Task: estimate the B3LYP result for Pb12S10TeSe [C2/m] (remark: doubtful: it includes the strain energy of another functional's geometry).
Answer: Pb6S5Te–Pb6S5Se mixing energy (C2/m endmembers as reference) 1.160 meV per atom